| Formula | Symmetry | Case | Theory | Remark | Result |
|---|---|---|---|---|---|
| Cr3 Mn3 Te8 | #166 | iron replacing manganese (FeMn) (6-fold site), 1 out of 6 | r²SCAN | - | density of states N(E) averaged over approximately E_F ± 0.4 eV 0.246 states/eV per atom; spin polarisation of the electronic states near the Fermi level 77.18 %; net spin magnetic moment per cell 45 μ_B; max. atomic spin moment m_s 4.413 μ_B |
| Ta4Mo5 | Fmmm | - | r²SCAN | - | density of states N(E) averaged over approximately E_F ± 0.4 eV 0.605 states/eV per atom |
| Mo3 S6 Ta1 Te2 | #8 | - | HSE06+D3(BJ) | - | density of states N(E) averaged over approximately E_F ± 0.4 eV 0.196 states/eV per atom |
| Co2 Ga9 Sr1 | #191 | palladium replacing cobalt (PdCo), 1 out of 4 | vdW-DF2 | - | density of states N(E) averaged over approximately E_F ± 0.4 eV 0.444 states/eV per atom |
| C2 Si1 Zr4 | #63 | boron replacing carbon (BC), 1 out of 8 | PBEsol | doubtful: it relaxed to a cell whose proportions differ from the given one's by over 8% | density of states N(E) averaged over approximately E_F ± 0.4 eV 0.505 states/eV per atom |
| 2H-niobium diselenide | #194 | - | GFN1-xTB (tight binding) | doubtful: the average over energy may be far from the value at the Fermi level itself, and can even change the other way | density of states N(E) averaged over approximately E_F ± 0.4 eV 1.135 states/eV per atom |
| Ag2 Ge1 Si1 Sr1 | #107 | aluminum replacing silicon (AlSi), 1 out of 5 | HSE06 | - | density of states N(E) averaged over approximately E_F ± 0.4 eV 0.291 states/eV per atom |
| ordered PtSe1.2Te0.8 | #164 | - | BEEF-vdW | - | density of states N(E) averaged over approximately E_F ± 0.4 eV 0.373 states/eV per atom |
| SnSb11 | P3m1 | Ge substituting for Sn, 1 in 4 | r²SCAN | - | density of states N(E) averaged over approximately E_F ± 0.4 eV 0.230 states/eV per atom |
| Pb1 S6 Ta3 | #193 | neutral vacant tantalum site (VTa) (site 2 of 2), 40-atom supercell | SOGGA | - | density of states N(E) averaged over approximately E_F ± 0.4 eV 0.334 states/eV per atom |
| Y3Zn2Ga4 | C2/m | Hf substituting for Y (site 2 of 2), 1 in 9 | HSE06 | - | density of states N(E) averaged over approximately E_F ± 0.4 eV 0.373 states/eV per atom |
| LaHf2Ir2 | I4/mmm | Pt substituting for Ir, 25% Pt | HSE06 | - | density of states N(E) averaged over approximately E_F ± 0.4 eV 0.644 states/eV per atom |
| N1 O1 Sc2 | #166 | neutral vacant scandium site (VSc), 28-atom supercell | mBEEF | - | density of states N(E) averaged over approximately E_F ± 0.4 eV 0.234 states/eV per atom |
| C1 S1 V2 | #166 | phosphorus replacing sulfur (P_S), 1 out of 7 | r2SCAN+SOC | - | density of states N(E) averaged over approximately E_F ± 0.4 eV 0.640 states/eV per atom |
| Mn1 O4 Sn1 Zn1 | #74 | lead replacing tin (PbSn), 1 out of 4 | HSE06 | - | density of states N(E) averaged over approximately E_F ± 0.4 eV 0.001 states/eV per atom; net spin magnetic moment per cell 2 μ_B; max. atomic spin moment m_s 4.351 μ_B |
| Mg1 Ni1 Si3 | #12 | iron replacing nickel (FeNi), 1 out of 10 | PBEsol | - | density of states N(E) averaged over approximately E_F ± 0.4 eV 0.280 states/eV per atom |
| Ir2 La2 P3 Pt2 | #119 | selenium replacing phosphorus (SeP) (5-fold site), 1 out of 12 | HSE06 | - | density of states N(E) averaged over approximately E_F ± 0.4 eV 0.257 states/eV per atom |
| Nb1 O8 Ti1 V2 | #35 | - | r²SCAN | - | density of states N(E) averaged over approximately E_F ± 0.4 eV 0.273 states/eV per atom; spin polarisation of the electronic states near the Fermi level 99.77 %; max. atomic spin moment m_s 1.242 μ_B |
| SbVO4 | I41md | neutral V-on-Sb antisite, 24-atom cell | PBEsol | - | density of states N(E) averaged over approximately E_F ± 0.4 eV 0.399 states/eV per atom; spin polarisation of the electronic states near the Fermi level 88.31 %; net spin magnetic moment per cell 7.94 μ_B; max. atomic spin moment m_s 1.386 μ_B |
| TaWS4 | Pmmn | - | r2SCAN+D3(BJ)+SOC | - | density of states N(E) averaged over approximately E_F ± 0.4 eV 0.385 states/eV per atom |
| Cr6 Mo1 Ti4 W1 | #139 | - | vdW-DF-cx | - | density of states N(E) averaged over approximately E_F ± 0.4 eV 1.327 states/eV per atom |
| Ag5 Al4 Cu1 | #6 | - | HSEsol | - | density of states N(E) averaged over approximately E_F ± 0.4 eV 0.226 states/eV per atom |
| In3 La10 Sb3 | #189 | neutral antimony self-interstitial (Sb_i), 32-atom supercell | HSE06 | - | density of states N(E) averaged over approximately E_F ± 0.4 eV 0.825 states/eV per atom |
| V2GaC | P63/mmc | Au substituting for Ga, 1 in 8 | v2-sregTM | - | density of states N(E) averaged over approximately E_F ± 0.4 eV 0.581 states/eV per atom |